Q: What does DFT (PBEsol) give for tetragonal iridium diselenide (IrSe2) (P4_2/mnm) (remark: without LO-TO splitting)?
A: The highest-frequency Γ mode without LO–TO splitting is 285 cm-1.

Q: What does r2SCAN meta-GGA give for orthorhombic cadmium metatantalate (CdTa2O6) (Imm2) (fixed ZnTa2O6 cell) (remark: without LO-TO splitting)?
A: The highest-frequency Γ mode without LO–TO splitting is 986 cm-1.

Q: What does PET-OMAD-S (machine-learned potential) give for tetragonal Al2 Cu1 Pd1 (P4/mmm) (remark: without LO-TO splitting)?
A: The highest-frequency Γ mode without LO–TO splitting is 310 cm-1.

Task: estimate the r2SCAN meta-GGA result for Ca4PbTe5 (I4/mmm) (+1.8% shear strain between [100] and [001]) (remark: without LO-TO splitting).
Answer: highest-frequency Γ mode without LO–TO splitting 187 cm-1